With HSE06, we obtain for substitutional Li on the Au site in Au₂AgIn₂Sn (P4̄m2) (1 out of 8) a ΔE_sub of 0.35 eV.
With r2SCAN, we obtain for CaYRh₂(110) (P4/mmm) (thickness t = 7.1 Å) an electronic density of states near the Fermi level (within about 0.2 eV) of 0.687 states/eV per atom.
Calculations on NaBTiO₄(100) (I4̄) (thickness t = 12.3 Å) with HSE06 yield a computed energy band gap of 2.36 eV.
Calculations on Ta₄SnC₂As (P6̄m2) with rev-vdW-DF2 (remark: doubtful: it includes the strain energy of another functional's geometry) yield a ΔEf of -0.50 eV per atom.
Calculations on InGaB₂As₄(010) (P1) (thickness t = 5.5 Å) with r2SCAN yield a surface energy of 0.68 J/m2.
Calculations on substitutional Zn on the Cd site in CdInAsS (R3m) (1 out of 7) with HSE06 yield a computed widest DOS gap near the Fermi level EF of 0.875 eV and a computed occupied-unoccupied gap of 0.875 eV.
Calculations on Ta₂NbRu₃ (P4/mmm) with PET-MAD-S 1.6 (machine-learned potential) yield a lowest optical-branch frequency at the BZ center (negative for an imaginary mode) of 52.87 cm^-1.
Calculations on Lu₂S₂Te(010) (Immm) (thickness t = 5.2 Å) with r2SCAN+D3(BJ)-ATM+SOC (remark: doubtful: it includes the strain energy of another functional's geometry) yield a surface energy of 0.51 J/m2.
With PBEsol+DMFT, we obtain for CoI₂O₆(100) (P2₁) (thickness t = 10.8 Å) a maximum dynamically screened moment of a d shell in the paramagnetic state of 2.907 μB and a maximum instantaneous local moment of a d shell of 2.928 μB.
With HSE06, we obtain for Ta₂S₅ (C2/c) a computed energy band gap of 1.02 eV.
With HSE06, we obtain for substitutional Zn on the Si site in Ba₃SiO₅ (I4/mcm) (1 out of 4) a ΔE_sub of 9.67 eV.
Calculations on the (110) surface of La2YNi (P4mm) (9.8 Å film) with vdW-DF (remark: doubtful) yield an electronic density of states near the Fermi level (within about 0.2 eV) of 1.141 states/eV per atom.